DFT results

1. SiO2(101) (α-cristobalite) with 4.9 F nm⁻², etch step (*O)SiF3 + Cl(g) → *O• + SiClF3(g) (Cl• breaking the last Si-O back bond, from the Si side; once the site has reacted with 2 HF), 1.63 nm² cell: HSE06-D3(BJ)//r2SCAN+rVV10 with a ωB97M-V cluster correction (remark: not checked against measurements) product desorption energy 0.39 eV